{"formula": "TiSn3Se8", "case": "two-dimensional (2D) nanosheet, using the ZrSn3Se8 cell parameters", "xc": "GGA-PBEsol", "work function Φ [eV]": 5.80}
{"formula": "AlPbSb", "sg": "#164", "xc": "LDA", "electronic DOS in a window of about ±0.2 eV centered on the Fermi energy [states/eV per atom]": 0.168}